At the r2SCAN+rVV10 level, C14H24CuN2O10S4 (space group P-1, #2) shows a nearest neighbours (H–O) of 0.97 Å, a nearest neighbours (H–C) of 1.08 Å, a nearest neighbours (N–C) of 1.34 Å, a nearest neighbours (C–C) of 1.38 Å, a nearest neighbours (O–S) of 1.46 Å and a nearest neighbours (Cu–O) of 1.99 Å.
At the r2SCAN+U level, Cr(PO4)F (space group C2/c) shows a nearest neighbours (P–O) of 1.53 Å, a nearest neighbours (Cr–O) of 1.86 Å and a nearest neighbours (Cr–F) of 1.91 Å.
At the r2SCAN+rVV10 level, Br3ITc (space group Cc, #9) shows a nearest neighbours (Tc–Br) of 2.41 Å and a nearest neighbours (Tc–I) of 2.59 Å.
At the r2SCAN level, HfMg3Pd4 (space group I4/mmm, #139) shows a nearest neighbours (Mg–Pd) of 2.74 Å and a nearest neighbours (Hf–Pd) of 2.77 Å.
According to r2SCAN+rVV10, C2H2O4Pb (space group P2_12_12_1, #19) has a nearest neighbours (H–C) of 1.10 Å, a nearest neighbours (C–O) of 1.25 Å and a nearest neighbours (Pb–O) of 2.51 Å.
At the r2SCAN level, Ce3InPb2Pt2Rh (space group Amm2, #38) shows a nearest neighbours (Rh–In) of 2.78 Å, a nearest neighbours (Rh–Pb) of 2.82 Å, a nearest neighbours (Pt–In) of 2.90 Å and a nearest neighbours (Ce–Pt) of 3.04 Å.
At the r2SCAN level, NbRuPtCu (space group Pmmm) shows a nearest neighbours (Nb–Ru) of 2.63 Å and a nearest neighbours (Pt–Cu) of 2.63 Å.
According to r2SCAN, CrFe3Ir12 (space group P4/mmm, #123) has a nearest neighbours (Fe–Ir) of 2.65 Å, a nearest neighbours (Cr–Ir) of 2.68 Å and a nearest neighbours (Ir–Ir) of 2.68 Å.
According to r2SCAN, ClHORa (space group Pnma, #62) has a nearest neighbours (O–H) of 0.97 Å, a nearest neighbours (H–Cl) of 2.39 Å and a nearest neighbours (Ra–O) of 2.72 Å.
At the r2SCAN+rVV10 level, C9H5F3Hg (space group P2_12_12_1, #19) shows a nearest neighbours (C–H) of 1.08 Å, a nearest neighbours (C–C) of 1.21 Å, a nearest neighbours (C–F) of 1.35 Å and a nearest neighbours (Hg–C) of 2.05 Å.
According to r2SCAN+U, K4NpO12Pu3 (space group C2/m, #12) has a nearest neighbours (Np–O) of 2.05 Å, a nearest neighbours (Pu–O) of 2.08 Å and a nearest neighbours (K–O) of 2.92 Å.
At the r2SCAN level, La2Zn3Si (space group Fmmm) shows a nearest neighbours (Zn–Si) of 2.50 Å and a nearest neighbours (La–Zn) of 3.24 Å.
At the r2SCAN level, Na2NiSeS (space group Cmc21) shows a nearest neighbours (Ni–S) of 2.23 Å, a nearest neighbours (Ni–Se) of 2.34 Å and a nearest neighbours (Na–S) of 2.80 Å.
According to r2SCAN+rVV10, Cs6H2Br3Cl (space group C2/m) has a nearest neighbours (Cs–H) of 3.26 Å, a nearest neighbours (Cs–Cl) of 3.42 Å and a nearest neighbours (Cs–Br) of 3.50 Å.
According to r2SCAN+rVV10, SrCaSn2As2 (space group P4mm) has a nearest neighbours (Sn–As) of 2.54 Å, a nearest neighbours (Ca–As) of 3.00 Å and a nearest neighbours (Sr–As) of 3.07 Å.
At the r2SCAN level, Ni6PtRh2 (space group C2/m, #12) shows a nearest neighbours (Ni–Ni) of 2.45 Å, a nearest neighbours (Ni–Rh) of 2.47 Å and a nearest neighbours (Ni–Pt) of 2.57 Å.
At the r2SCAN+rVV10 level, C20H12ClFO2S (space group P-1, #2) shows a nearest neighbours (C–H) of 1.08 Å, a nearest neighbours (C–F) of 1.35 Å, a nearest neighbours (C–O) of 1.36 Å, a nearest neighbours (C–C) of 1.38 Å, a nearest neighbours (O–S) of 1.49 Å and a nearest neighbours (C–Cl) of 1.74 Å.
According to r2SCAN, AlCu2Hf (space group P6_3/mmc, #194) has a nearest neighbours (Cu–Al) of 2.51 Å and a nearest neighbours (Cu–Hf) of 2.69 Å.
At the r2SCAN+rVV10 level, GdI6Y (space group C2, #5) shows a nearest neighbours (Y–I) of 3.02 Å and a nearest neighbours (Gd–I) of 3.05 Å.
According to r2SCAN, V2Ni9Ag (space group P4/mmm) has a nearest neighbours (V–Ni) of 2.40 Å, a nearest neighbours (Ni–Ni) of 2.46 Å and a nearest neighbours (Ni–Ag) of 2.52 Å.
According to r2SCAN+U, CuO7RaTe2 (space group Ama2, #40) has a nearest neighbours (Te–O) of 1.87 Å, a nearest neighbours (Cu–O) of 1.95 Å and a nearest neighbours (Ra–O) of 2.82 Å.
According to r2SCAN, Ca4BiO(PO4)3 (space group P21/m) has a nearest neighbours (P–O) of 1.53 Å, a nearest neighbours (Bi–O) of 2.06 Å and a nearest neighbours (Ca–O) of 2.27 Å.
At the r2SCAN level, Li2Ti6O13 (space group C2/m) shows a nearest neighbours (Ti–O) of 1.77 Å and a nearest neighbours (Li–O) of 1.86 Å.
According to r2SCAN, Al3La3PdSi2 (space group P-62m, #189) has a nearest neighbours (Pd–Al) of 2.76 Å, a nearest neighbours (Al–Si) of 2.87 Å and a nearest neighbours (La–Pd) of 3.00 Å.
According to r2SCAN+rVV10, Ac2BrRh (space group R-3m, #166) has a nearest neighbours (Ac–Rh) of 2.96 Å and a nearest neighbours (Ac–Br) of 3.51 Å.
At the r2SCAN level, BaPd3Te2 (space group C2/m, #12) shows a nearest neighbours (Pd–Te) of 2.59 Å and a nearest neighbours (Ba–Pd) of 3.45 Å.
According to r2SCAN, AuIn3Sr (space group I4mm, #107) has a nearest neighbours (Au–In) of 2.69 Å and a nearest neighbours (Sr–Au) of 3.51 Å.
At the r2SCAN+rVV10 level, BaCl4Sr (space group R-3m, #166) shows a nearest neighbours (Sr–Cl) of 2.99 Å and a nearest neighbours (Ba–Cl) of 3.12 Å.
According to r2SCAN, NiSi2Sr (space group R-3m, #166) has a nearest neighbours (Ni–Si) of 2.35 Å and a nearest neighbours (Sr–Si) of 3.17 Å.
According to r2SCAN, Cu3InLa2Sn4 (space group P-4m2, #115) has a nearest neighbours (Cu–Sn) of 2.52 Å, a nearest neighbours (In–Sn) of 2.82 Å and a nearest neighbours (La–Sn) of 3.42 Å.
According to r2SCAN+rVV10, PuTe6Th (space group Amm2, #38) has a nearest neighbours (Te–Te) of 3.13 Å, a nearest neighbours (Th–Te) of 3.25 Å and a nearest neighbours (Pu–Te) of 3.27 Å.
At the r2SCAN+rVV10 level, Cs3Pu2Te6Zr (space group C2/m, #12) shows a nearest neighbours (Zr–Te) of 2.97 Å, a nearest neighbours (Pu–Te) of 3.16 Å and a nearest neighbours (Cs–Te) of 3.73 Å.